We ran r²SCAN+rVV10//rev-vdW-DF2 on the HCOOH/Mo(110) adsorption system (remark: the same calculation in rev-vdW-DF2 missed its lab check on binding energies) and found that its harmonic free energy of adsorption at 10 Pa (200 °C) is -0.61 eV, its harmonic free energy of adsorption at 10 Pa (300 °C) is -0.34 eV and its harmonic free energy of adsorption at 10 Pa (400 °C) is -0.07 eV.